First-principles data

| Compound | Symmetry | Case | Theory | Remark | Result |
|---|---|---|---|---|---|
| tetragonal WO3 | P-421m | +0.5% (110) biaxial strain | DFT-r2SCAN | doubtful | harmonic mean of the directional hole effective masses 1.655 m_e |
| rhombohedral Sc4Co3 | R-3m | - | SevenNet-0 (machine-learned potential) | - | G_VRH 27.31 GPa; VRH Young's modulus 73.84 GPa; C11 133.4 GPa; C12 76.34 GPa; C13 66.86 GPa; C33 87.58 GPa |
| monoclinic W3Ta2MoAl2 | Pm | - | DFT-HSE06 | - | D(E) averaged from about 0.2 eV below to about 0.2 eV above E_F 0.327 states/eV per atom |
| Mg2AuAlTe4 | I-42m | - | vdW-DF3-opt2 | - | enthalpy of formation -0.5 eV/atom |
| Mg2HfTiN4 | P1 | - | DFT-r2SCAN | doubtful: the cells may differ in a second way, such as a distortion that only some of them made, so their differences needn't come from the stated change | m_e* 0.48 m_e |
| rhombohedral BeZn3Te3S | R3m | - | TPSS | - | harmonic mean of the directional hole effective masses 0.313 m_e |
| monoclinic In4HgS3 | P2/c | - | PET-MAD-S 1.6 (machine-learned potential) | - | G_VRH 16.27 GPa; VRH Young's modulus 43.30 GPa; Poisson's ratio (Hill) 0.331; v_L (polycrystal) 3.115 km s⁻¹; S-wave velocity of the polycrystalline material 1.567 km s⁻¹; θ_D from the mean sound velocity 182.2 K |
| orthorhombic MgTiZnGa | Pmmm | - | DFT (LDA) | - | D(E) averaged from about 0.2 eV below to about 0.2 eV above E_F 0.440 states/eV per atom; average electron speed at the Fermi level 4.417 10⁵ m/s |
| orthorhombic MnNi2 | Immm | - | DFT-PBEsol | not the ground state | D(E) averaged from about 0.2 eV below to about 0.2 eV above E_F 1.669 states/eV per atom; average electron speed at the Fermi level 2.103 10⁵ m/s; degree of spin polarisation around E_F 44.95 %; largest atomic spin magnetic moment 1.825 μ_B |
| Nb2MnFeIr2Al2 | P-4m2 | - | DFT-r2SCAN | - | D(E) averaged from about 0.2 eV below to about 0.2 eV above E_F 0.183 states/eV per atom; degree of spin polarisation around E_F 75.58 %; G_VRH 108.6 GPa; VRH Young's modulus 281.0 GPa; C11 381.6 GPa; C12 134.6 GPa |
| monoclinic Ga2Si2O7 | C2/m | uniaxial strain ε = -1.2% along [001] | DFT-PBEsol | - | theoretical E_gap 3.7 eV |
| orthorhombic InAl3N2As2 | Cmm2 | - | DFT-PBEsol | - | enthalpy of formation -0.5 eV/atom |